First-principles data

amorphous SiO2 with 4.1 OH per 100 Å² of surface, reaction [C5H9O2]* + Ru(tmm)(CO)3 → [C5H9O2]Ru(tmm)(CO)2* + CO (Ru(tmm)(CO)3 = tricarbonyl(trimethylenemethane)ruthenium) at a full inhibitor layer of pivalic acid (bound by tBuCOOH + OH* → C5H9O2* + H2O; 2.8 per nm²), 1.45 nm² supercell
functional: optB88-vdW//r2SCAN+rVV10
remark: not checked against measurements; an unconfirmed saddle; one patch of a glass that a learned potential made; the slab has a lower form
ETS relative to the separated reactants: 1.16 eV
barrier height measured from the adsorbed state: 2.04 eV

gaseous Co(NMe2)⁺, quartet, cation of: (dimethylamido)cobalt
functional: ωB97X-D3(BJ)
distance between the cobalt and nitrogen atoms: 1.821 Å

As-doped 2H-WS2 (P63/mmc) with 1.56% of S sites substituted (5.7×10²⁰ cm⁻³), bulk layered material, ordered neutral dopants, lattice constants fixed at pristine r2SCAN+rVV10 values, SOC neglected
functional: LAK on r2SCAN+rVV10 geometries
remark: the same calculation in HSE06 missed its lab check
theoretical dopant-induced band-gap change ΔEg between host-derived band edges: -0.046 eV

BN [#216], interstitial He at the intrinsic stacking fault on (111), q = 0
functional: r2SCAN
net atomic charge of He from Bader analysis, lowest-energy site in the fault: -0.08 e
distance between helium and its closest atom at the energetically most favorable site in the fault: 1.673 Å
Bader charge of He far from the fault: -0.09 e
nearest-neighbor distance of He far from the fault: 1.621 Å
relaxation volume at a bulk-like site far from the fault plane: 4.1 Å3

tetragonal P42/nmc phase of HfO2 with 3.12% of the O sublattice left vacant without charge compensation, Hf32O62 supercell in its lowest-energy orientation, clamped to the -2% biaxially strained (111) plane of the polar phase
functional: r2SCAN+rVV10
remark: this method missed its lab check; the tetragonal cell is distorted, and is tetragonal only on average
relative energy (polar Pca2_1 film = 0): 36.2 meV per formula unit

reaction 3 IrCl(CO)3(g) + 13/6 Si3H8(g) → Ir3Si5(s) + 3/2 SiCl2(g) + 9 CO(g) + 26/3 H2(g)
functional: ωB97M(2) with measured sublimation enthalpies and rev-vdW-DF2's formation energy of the solid
remark: the same calculation in ωB97M-V missed its lab check
ΔH_298K for the reaction: -1.13 eV

HfPtAl [#189], r²SCAN geometry
functional: HSE06 + Boltzmann transport with a constant mean free path
remark: the same calculation in r2SCAN missed its lab check; so anisotropic that a polycrystal's value can lie far from the mean
apparent carrier concentration from the magnitude of the mean Hall coefficient at 295 K: 1.12 ×10²² cm⁻³
carrier Hall mobility normalised to a mean free path of 1 nm at 295 K: 3.50 cm²/(V s)

PtAl2 [#225], slip by 1/2[1-10] on (111), short-spacing cut, adjacent atomic layers separated by 0.85 Å
functional: r2SCAN
remark: not checked against measurements
γus (normal relaxation only): 2252 mJ/m²
position of the unstable stacking fault as a fraction of the slip vector (normal relaxation only): 0.5
peak restoring shear stress from the GSFE curve, normal-only relaxation: 22.66 GPa

Al(acac) adsorbed on Co(0001), acac: acetylacetonate
functional: optB88-vdW//rev-vdW-DF2
remark: the same calculation in rev-vdW-DF2 missed its lab check
formation energy ΔEf with respect to solid aluminum and gaseous CH4, H2O and H2: 2.06 eV

β-ZrF4(100) with one extra ZrF4 unit, reaction Zr* + F* + Zn(C2H5)2(g) → Zr(C2H5)* + ZnF(C2H5)(g) at the added Zr atom (originally bonded to 6 F), 1.54 nm² surface cell
functional: RPBE//r2SCAN+rVV10
remark: not checked against measurements
ΔE of ligand uptake: 1.04 eV

InGaZnO4 [#10], N-Sn pair (NO–SnGa), ordered rows of gallium and zinc, defect charge 0, at the oxygen position 1.88 to 2.15 Å from 2 Ga and 1.97 Å from 2 Zn
functional: r2SCAN
remark: such values missed their lab check
initial-state O 1s core-level shift (CLS) in binding energy vs. pristine bulk, mean over 2 atoms 4.0 Å from the defect centre: -0.04 eV
initial-state O 1s core-level shift (CLS) in binding energy vs. pristine bulk, mean over 2 atoms 4.6 Å from the defect centre: -0.07 eV

amorphous In-Ga-Zn oxide (In:Ga:Zn = 2:1:2), O atom (of a hydroxyl; neighbours Zn at 2.03 Å (which has 5 O), Zn at 2.10 Å (4 O), In at 2.23 Å (5 O); H at 0.976 Å; 0.98 Å from the defect) at interstitial H (charge +1; as a hydroxyl; nearest metals Zn at 2.5 Å, Zn at 2.6 Å, In at 2.8 Å, Zn at 2.9 Å and Zn at 3.0 Å), 1 eV broadening, energy scale calibrated to ZnO's measured peak
functional: LAK with a full core hole on r2SCAN geometries
remark: not checked against measurements; a learned potential made the glass
O K-edge absorption cross section at the 1st of 4 peaks: 1.30 Mb
O K-edge absorption cross section at the 2nd of 4 peaks: 1.32 Mb
σ_abs at the 3rd of 4 O K-edge peaks: 1.06 Mb
oxygen K-edge X-ray absorption cross section at peak 4 of 4: 0.36 Mb

c-[C(CH(CH2)2)CCHC(CH3)(O)CCH] adsorbed on Ru(10-15)
functional: rev-vdW-DF2
nearest-neighbour C_ads–Ru_surf distance: 2.10 Å
nearest-neighbour O_ads–Ru_surf distance: 2.05 Å
maximum C-C bond length within the adsorbate: 1.56 Å
d(C–O) in the adsorbate: 1.45 Å

a-In–Ga–Zn–O with cation ratio In:Ga:Zn = 5:1:3, Zn atom (bonded to 4 O at 1.94 to 2.04 Å), defect-free, melt-quenched sample 2
functional: HSE06 on r2SCAN geometries
remark: such values missed their lab check; a learned potential made the glass
⁶⁷Zn NQCC (C_Q): 18.3 MHz

molecule of O2 occupying an interstice in an amorphous oxide of Ga and Zn in the atomic ratio 1:5, EF at the CBM, relative to O2 gas
functional: r2SCAN
remark: a learned potential made the glass; not checked against measurements, and a related check on crystals missed; without dispersion
site-to-site spread (1σ) in formation energy next to voids for charge state 0: 0.24 eV
site-to-site spread (1σ) in formation energy next to voids for charge state -1: 0.35 eV
site-to-site spread (1σ) in formation energy next to voids for charge state -2: 0.31 eV

Rh adatom on Cu(110)
functional: transition-state theory on r2SCAN+rVV10
remark: this method missed its lab check on barriers
surface-diffusion hop rate per path, lowest-barrier direction, 25 °C: 140000 s⁻¹
surface-diffusion hop rate per path, lowest-barrier direction, 100 °C: 3.9e+06 s⁻¹
surface-diffusion hop rate per path, lowest-barrier direction, 250 °C: 1.8e+08 s⁻¹
surface-diffusion hop rate per path, lowest-barrier direction, 400 °C: 1.5e+09 s⁻¹

WC [P-6m2], Ag migration by the interstitial mechanism
functional: HSE06 on r2SCAN geometries
remark: not checked against measurements; a hybrid on so coarse a k-mesh is unreliable in a metal
barrier to migration parallel to the (001) plane: 1.95 eV

gas-phase dissociative ionization e⁻ + TiCl2(OtBu) → TiCl2 + OtBu⁺ (rearranged) + 2 e⁻
functional: ωB97M-V//ωB97X-D3(BJ)
remark: not checked against measurements
thermochemical threshold Eth(0 K): 10.41 eV

a-In–Ga–Zn–O with cation ratio In:Ga:Zn = 5:1:6, Ga atom (neighbours O at 1.77, 1.82 and 1.83 Å; H at 1.67 Å; nearest metal Zn at 2.86 Å; 1.67 Å from the defect) at an O vacancy holding one H (charge -1; as H on metal; the missing O was bonded to 1 In, 1 Ga and 2 Zn; nearest metals Zn at 1.9 Å, Ga at 1.9 Å, In at 2.2 Å, Zn at 2.3 Å and Zn at 3.4 Å)
functional: r2SCAN ΔSCF
remark: not checked against measurements; a learned potential made the glass; it may ionize in a larger cell; metals trap two of the electrons, and in HSE06 such forms are almost never as stable as charge +1; without the cell's charged background, about 0.2 eV higher per unit of positive charge
Ga 2p XPS binding energy shift vs. the mean over Ga atoms in the defect-free film: -0.14 eV

a free-standing (0001) film of 8 cation layers cut from α (corundum, R-3c) Al2O3, indexed on a 4.8 × 4.8 × 13.0 Å cell, with 1 HF taken up on each face per 20 Å² cell
functional: r2SCAN+rVV10
remark: not checked against measurements
surface formation energy (mean of both faces, relative to the crystal and free HF at 0 K): 0.29 J m⁻²
E − E(bulk R-3c corundum + free HF) at 0 K: 44.4 meV per cation
mean HF uptake energy per molecule, relative to the adsorbate-free film (negative if downhill): -2.267 eV

6-atom Ir cluster on the bare AlN(10-10) surface, not reacted with the substrate
functional: PBEsol
remark: the same calculation in r2SCAN+rVV10 missed its lab check; a larger cell may hold a lower, longer shape; the flat form isn't level
energy of the heaped or upright form less the flat-lying form: 0.78 eV

gaseous AlCl(OMe), name: chloro(methoxo)aluminium
functional: ωB97M-V//ωB97X-D3(BJ)
energy change of the cation on relaxation from the neutral geometry: -1.30 eV
anion relaxation energy (E_relaxed − E_neutral geometry): -0.48 eV

gaseous TaF(NH2), name: amidofluorotantalum
functional: B2GP-PLYP-D3(BJ)//ωB97X-D3(BJ)
remark: a ground state's spin is unsure; spin-contaminated
change in electronic energy from doublet to quartet: 0.06 eV

silicon-rich amorphous SiN:H network in which H makes up 13% of the atoms (Si52N56H16 cell), reaction Si-H + H2O → Si-OH + H2 of one molecule with one Si-H bond, at one 1.49 Å bond picked for a low transition state, with the attacked Si bonded to 1 H, 2 N and 1 Si, and the leaving H to 1 Si
functional: r2SCAN on r2SCAN+rVV10 geometries
remark: the same calculation in r2SCAN+rVV10 missed its lab check on reaction energies; the glass is a bond-switching model
energy change on reaction (starting from the free gas and the empty glass, by-product lost to the gas phase, negative if energetically favoured): -1.11 eV